First-principles data

monoclinic HfO₂, Ir interstitial defect, charge +2, spin 1/2, about Ci symmetry, nucleus: Hf with 7 O at 2.04 to 2.23 Å, 7.03 Å from the atom with the most spin, mean of 2 alike by DD-PBE0 on HSE06 geometries => site spin magnetisation (Voronoi-cell integration) 0.000 electrons